We ran DFT (r2SCAN) on HfPtGe (space group No. 62) and found that its volume per atom is 16.8 Å3/atom. We ran DFT (r2SCAN) on Hf2NbC2 (space group No. 15) and found that its formation enthalpy is -0.80 eV/atom. When HgSb2O6 (space group No. 162) is calculated with DFT (r2SCAN), the formation enthalpy is -1.27 eV/atom. When GdBiTe3 (space group No. 160) is calculated with r2SCAN+rVV10 (remark: the magnetic order is undecided), the largest atomic magnetic moment is 7.03 μB, the μ_0M is 0.47 T and the lowest energy among non-FM spin configurations, referenced to FM is -1 meV per magnetic atom.